Simulation summary

| crystal | symmetry | functional | result |
|---|---|---|---|
| MgHf4In5 | P4/mmm | r2SCAN | N(EF) with SOC 0.47 per eV per atom |
| tetragonal AuRuNb₂ | P4/mmm, no. 123 | r2SCAN | N(EF) with SOC 0.93 per eV per atom |
| PrBi | P4/mmm | r2SCAN+rVV10 | N(EF) with SOC 0.30 per eV per atom |
| monoclinic AlAuCa₄ | P2₁/m, no. 11 | r2SCAN | N(EF) with SOC 0.62 per eV per atom |
| hexagonal BiAl₅Ca₅ | P-6m2, no. 187 | r2SCAN | N(EF) with SOC 0.13 per eV per atom |
| tetragonal Bi₉La₂Ca | P4/mmm, no. 123 | r2SCAN+rVV10 | N(EF) with SOC 0.69 per eV per atom |
| monoclinic Sr₆Sb₂AsS | P2₁/c, no. 14 | r2SCAN+rVV10 | N(EF) with SOC 0.22 per eV per atom |
| VW2Cr3 | P4/mmm | r2SCAN | N(EF) with SOC 0.35 per eV per atom; cohesion energy calculated with SO coupling 4.96 eV atom⁻¹ |
| cubic Mn₃W₃C | Fd-3m, no. 227 | r2SCAN | N(EF) with SOC 0.46 per eV per atom; cohesion energy calculated with SO coupling 5.70 eV atom⁻¹ |
| AgVI4 | C2/m | r2SCAN+U+rVV10 | N(EF) with SOC 0.62 per eV per atom |
| Sc3Mg3IrGe2 | P-62m | r2SCAN | N(EF) with SOC 0.47 per eV per atom |
| LaPtCuGa2 | P4/nmm | r2SCAN | N(EF) with SOC 0.54 per eV per atom |